First-principles data

| compound | system | theory | remark | relative energy with respect to AbBcBbA BaAcAaB stacking [meV per unit cell] | interlayer separation measured between the facing planes of atoms [Å] | potential step ΔV (upper minus lower vacuum) [mV] |
|---|---|---|---|---|---|---|
| bilayer of MoSiGeN4 (N-Ge-N-Mo-N-Si-N from the bottom) on MoSi2N4 midway between AbBcBbA BaAcAaB and AbBcBbA CbBaBbC stacking | sites lettered from the bottom, anions in capitals, strained to a common lattice | LDA | not checked against measurements | 31.56 | 3.041 | 570.7 |